Computed values

HSE06 run on tetragonal calcium nickel cobalt fluoride CaNiCoF6 (P4_2nm, No. 102) finished: calculated E_gap = 5.3 eV